DFT results

[r2SCAN+rVV10] Ge(110), with one H on each top Ge atom, etch step (*Ge)(*GeH)2GeH + Br(g) → (*Ge)(*GeH)2Ge• + HBr(g) (Br• taking H), 1.36 nm² cell (remark: this method missed its lab check on barriers; a barrierless path may exist; a higher saddle may lie on the way; a lower path may exist; other bonds change too; semilocal DFT tends to lower or remove radicals' barriers; the etchant has already bound at the start; the saddle may be that of another motion): activation barrier with respect to the path's initial configuration = 0.55 eV, overall energy barrier (largest increase from any state to a subsequent one, including desorption) = 0.55 eV